Computed values

WSe3 (tungsten selenide) [P4/nmm] by DFT-PBE -> energy relative to the P4/ncc phase 248.8 meV per atom